{"compound": "Ca2WSeO8", "space_group": "I-4, no. 82", "method": "revTPSS", "remark": "doubtful: it includes the strain energy of another functional's geometry", "energy of mixing from CaWO4 and CaSeO4 in the I41/a structure [meV/atom]": -2.706}